Calculated properties

Calculations on an I atom (in I3Ti; bonded to Ti, and to Co and Si of the surface) of reacted TiI4 (split into I3Ti (on Co and Si) and I (on Co and Si)) on clean Si-Co-Si trilayer-terminated CoSi2(111) (surface concentration Γ = 0.91 nm⁻²) with PBEsol ΔSCF on r2SCAN+rVV10 geometries (remark: not checked against measurements; other products may be lower) yield a core-level I 3d5/2 binding-energy shift (relative to I bonded to Ti in gaseous titanium tetraiodide, after adding the adsorbate-free surface's work function) of -1.32 eV.

With r2SCAN ΔSCF on r2SCAN+rVV10 geometries, we obtain for an I atom (in I3Si; bonded to Si) of reacted SiI4 (split into I3Si (on Hf and O) and I (on Hf)) on pristine monoclinic HfO2(-111) (surface concentration Γ = 0.76 nm⁻²) (remark: not checked against measurements; other products may be lower) a core-level I 3d5/2 binding-energy shift (relative to I bonded to Si in gaseous SiI4) of -0.59 eV, an initial-state part of the I 3d5/2 shift (relative to I bonded to Si in gaseous SiI4) of 0.23 eV and a final-state (screening) part of the I 3d5/2 shift (relative to I bonded to Si in gaseous SiI4) of -0.82 eV.

Calculations on an I atom (bonded to Hf, and to Zr of the surface; I-Hf 2.95 Å, I-surface Zr 3.06 Å) of intact adsorbed HfI4 on pristine monoclinic ZrO2(-111) (surface concentration Γ = 0.75 nm⁻²) with PBEsol ΔSCF on r2SCAN+rVV10 geometries (remark: not checked against measurements) yield a core-level I 3d5/2 binding-energy shift (relative to I bonded to Hf in gaseous HfI4) of -1.93 eV.